Computed values

Crystal & Case & Theory & Shortest Ir–Ir bond length [Å] & Longest Ir-Ir bond distance [Å] \\
\hline
adsorbate-free Ir(111) & surface Ir atom (bonded to 12 Ir; 2.2 Å below the surface's top heavy atom; one of 16 alike) & r²SCAN+rVV10 & 2.68 & 2.71 \\